First-principles data

gaseous SbCl3(py), name: trichloro(pyridine)antimony
functional: ωB97X-D3(BJ)
max. bond angle Cl-Sb-N: 170 °